DFT results

Within r2SCAN0, Mg2Hf3O8 (space group P4_332, cubic) is found to have a magnetic moment of 0.00 μB per atom. magnesium germanium arsenide (MgGeAs2) (space group P-4m2, tetragonal) was studied in r2SCAN, where its magnetic moment equals 0.00 μB per atom. Sc3WMo2C6 (space group Cm) was studied in r2SCAN, where its magnetic moment equals 0.00 μB per atom. Within rev-vdW-DF2, Ga2S3 (space group R-3m) is found to have a magnetic moment of 0.00 μB per atom. HfNbC2 (space group P6_3/mmc, hexagonal) was studied in r2SCAN, where its magnetic moment equals 0.00 μB per atom. Within HSE06, LiGaWMo2O8 (space group Cm, monoclinic) is found to have a magnetic moment of 0.00 μB per atom. Within r2SCAN, MgCrCo2P2 (space group P2_1/m, monoclinic) is found to have a magnetic moment of 0.00 μB per atom. Hf5C4Cl2 (space group P-3m1, trigonal) was studied in r2SCAN, where its magnetic moment equals 0.00 μB per atom.